Computed values

Calculations on BaCuSn3 (space group I4mm) with vdW-DF2 (remark: doubtful: it includes the strain energy of another functional's geometry) yield a ΔEf of -0.21 eV/atom.

Calculations on orthorhombic intermetallic Pt3Ir2Co (space group Cmmm) with DFT (LDA) (remark: doubtful: it includes the strain energy of another functional's geometry) yield a ΔEf of 0.10 eV/atom.

Calculations on hexagonal intermetallic FeZn2Ga6 (space group P-62m) with DFT-r2SCAN yield a ΔEf of 0.13 eV/atom.

Calculations on Rb4SeTe (space group R-3m) with DFT-PBEsol yield a ΔEf of -1.02 eV/atom.